Simulation summary

We ran r2SCAN on Zn on Hf's site near the interface of amorphous HfO2 on amorphous InGaZn4O7 (2.5 Å into the amorphous HfO2 from interface 1, at a site bonded to 7 O) (remark: one site in one model; involves a charge at which the stack's own anions bond to each other; not converged with the cell's size; the same calculation in HSE06 missed its lab check) and found that its trap energy E<sub>T</sub> − E<sub>V</sub> for the +2/-2 transition, with respect to the a-InGaZn<sub>4</sub>O<sub>7</sub> valence band is 0.78 eV.

When an O vacancy with 2 N in place of 2 O beside it near the interface of amorphous Al2O3 on amorphous InGaZn4O7 (0.1 Å into the amorphous Al2O3 from interface 1) is calculated with r2SCAN (remark: one site in one model; the glass itself may hold the carrier; involves a charge at which two N have bonded as N2 or its anion; the defect moves or rebonds away from this site; includes a wider rearrangement of the stack; the same calculation in HSE06 missed its lab check), the trap energy E<sub>T</sub> − E<sub>V</sub> for the +6/+5 transition, with respect to the a-InGaZn<sub>4</sub>O<sub>7</sub> valence band is 0.31 eV and the trap energy E<sub>T</sub> − E<sub>V</sub> for the +5/+3 transition, with respect to the a-InGaZn<sub>4</sub>O<sub>7</sub> valence band is 0.51 eV.